DFT results

DFT (r2SCAN) gives a LaRu2Si2(001) slab in I4/mmm, tetragonal a surface energy of 1.36 J/m².

DFT (r2SCAN) gives a V4Mo3Tc(121) slab in Pmmm, orthorhombic a surface energy of 2.94 J/m².

DFT (r2SCAN) gives the (01-12) surface of Zr2WRe3 in R-3m a surface energy of 3.08 J/m².

r2SCAN+rVV10 predicts that the (110) surface of GeS2 in Ibam has a surface energy of 0.12 J/m².